Calculated properties

Calculations on an O atom (neighbours Zn at 1.92 Å (which has 3 O), In at 2.12 Å (5 O), In at 2.22 Å (5 O), In at 2.33 Å (6 O); 2.38 Å from the defect) at an O vacancy holding two H (charge +1; as two H on metals; the missing O was bonded to 2 In and 2 Zn; nearest metals In at 2.0 Å, In at 2.2 Å, Zn at 2.2 Å, Zn at 2.3 Å and Ga at 3.4 Å) in InGaZnO4 in a low-density amorphous state at 5.24 g/cm³ with r²SCAN (remark: a learned potential made the glass; this form is never the stable one in HSE06) yield a net s spin on the atom (in its PAW sphere) of 0.004 electrons and a net p spin on the atom (in its PAW sphere) of 0.120 electrons.
Calculations on a Ga atom (neighbours O at 1.83, 1.90, 1.95 and 2.32 Å; nearest metal Zn at 2.48 Å; 1.93 Å from the defect) with the most spin in its sphere at an O vacancy (charge +1; the missing O was bonded to 1 In, 1 Ga and 2 Zn; nearest metals Ga at 1.9 Å, Zn at 2.2 Å, Zn at 2.2 Å, In at 2.4 Å and In at 3.5 Å) in amorphous In-Ga-Zn oxide (In:Ga:Zn = 3:2:1) with r²SCAN (remark: a learned potential made the glass; it may ionize in a larger cell; this form is never the stable one in HSE06) yield a net s spin on the atom (in its PAW sphere) of 0.063 electrons, a net p spin on the atom (in its PAW sphere) of 0.079 electrons and a net d spin on the atom (in its PAW sphere) of 0.016 electrons.
With HSE06 on r2SCAN geometries, we obtain for an In atom (neighbours O at 2.07, 2.09, 2.15, 2.34 and 2.36 Å; H at 2.18 Å; nearest metal Zn at 3.11 Å; 2.18 Å from the defect) at interstitial H (charge 0; as H on metal; nearest metals Zn at 1.8 Å, Zn at 2.0 Å, In at 2.2 Å, Zn at 3.1 Å and Zn at 3.1 Å) in amorphous In-Zn-O with In:Zn = 1:2 (remark: a learned potential made the glass; the structure isn't a minimum in HSE06; this form is never the stable one in HSE06) a net s spin on the atom (in its PAW sphere) of -0.009 electrons, a net p spin on the atom (in its PAW sphere) of -0.004 electrons and a net d spin on the atom (in its PAW sphere) of 0.008 electrons.
With LAK on r2SCAN geometries, we obtain for an In atom (neighbours O at 2.12, 2.12, 2.17 and 2.20 Å; nearest metal Zn at 3.08 Å; 1.89 Å from the defect) with the most spin in its sphere at an O vacancy (charge +1; the missing O was bonded to 1 In, 1 Ga and 1 Zn; nearest metals Ga at 1.7 Å, In at 1.9 Å, Zn at 2.0 Å, Ga at 3.2 Å and Zn at 3.5 Å) in a-InGaZnO (In:Ga:Zn = 2:1:1) (remark: a learned potential made the glass; this form is never the stable one in HSE06) a net s spin on the atom (in its PAW sphere) of 0.070 electrons, a net p spin on the atom (in its PAW sphere) of 0.067 electrons and a net d spin on the atom (in its PAW sphere) of 0.010 electrons.
Calculations on a Zn atom (neighbours O at 1.90, 1.94 and 1.96 Å; nearest metal Ga at 2.97 Å; 3.85 Å from the defect) at an O vacancy (charge +1; the missing O was bonded to 1 Ga and 3 Zn; nearest metals Ga at 2.0 Å, Zn at 2.1 Å, Zn at 2.3 Å, Zn at 2.4 Å and Zn at 3.5 Å) in amorphous Ga-Zn oxide (Ga:Zn = 1:2) with r²SCAN (remark: a learned potential made the glass; this form is never the stable one in HSE06) yield a net s spin on the atom (in its PAW sphere) of 0.004 electrons, a net p spin on the atom (in its PAW sphere) of 0.002 electrons and a net d spin on the atom (in its PAW sphere) of 0.000 electrons.
Calculations on a Ga atom (neighbours O at 1.90, 1.91, 1.92, 1.95 and 2.12 Å; nearest metal In at 3.16 Å; 4.94 Å from the defect) at an O vacancy (charge +1; the missing O was bonded to 1 In, 1 Ga and 1 Zn; nearest metals Ga at 1.7 Å, Zn at 1.9 Å, In at 2.1 Å, In at 3.2 Å and Ga at 3.3 Å) in a-InGaZnO (In:Ga:Zn = 4:2:3) with HSE06 on r2SCAN geometries (remark: a learned potential made the glass; this form is never the stable one in HSE06) yield a net s spin on the atom (in its PAW sphere) of 0.002 electrons, a net p spin on the atom (in its PAW sphere) of 0.002 electrons and a net d spin on the atom (in its PAW sphere) of 0.001 electrons.
Calculations on an O atom (neighbours Zn at 1.84 Å (which has 3 O), Zn at 1.97 Å (4 O), In at 2.00 Å (4 O); 3.33 Å from the defect) at an O vacancy (charge +1; the missing O was bonded to 1 In, 1 Ga and 2 Zn; nearest metals In at 1.8 Å, Zn at 2.2 Å, Zn at 2.6 Å, Ga at 3.0 Å and Ga at 3.6 Å) in amorphous In-Ga-Zn oxide (In:Ga:Zn = 3:1:2) with LAK on r2SCAN geometries (remark: a learned potential made the glass; this form is never the stable one in HSE06) yield a net s spin on the atom (in its PAW sphere) of 0.003 electrons and a net p spin on the atom (in its PAW sphere) of 0.050 electrons.
With HSE06 on r2SCAN geometries, we obtain for a Ga atom (neighbours O at 1.79, 1.81 and 1.86 Å; nearest metal Ga at 2.78 Å; 1.91 Å from the defect) at an O vacancy (charge +1; the missing O was bonded to 2 Ga and 1 Zn; nearest metals Ga at 1.9 Å, Zn at 1.9 Å, Ga at 1.9 Å, Ga at 3.1 Å and Ga at 3.3 Å) in a-InGaZnO (In:Ga:Zn = 1:2:1) (remark: a learned potential made the glass; the structure isn't a minimum in HSE06; this form is never the stable one in HSE06) a net s spin on the atom (in its PAW sphere) of 0.026 electrons, a net p spin on the atom (in its PAW sphere) of 0.049 electrons and a net d spin on the atom (in its PAW sphere) of 0.009 electrons.